First-principles data

With r2SCAN, we obtain for ordered Hf2In0.5Al0.5 (C2/m, monoclinic) a colour CIELAB (L*) of 77, a colour CIELAB (a*) of 2, a colour CIELAB (b*) of 3 and a colour CIELAB (C*) of 4.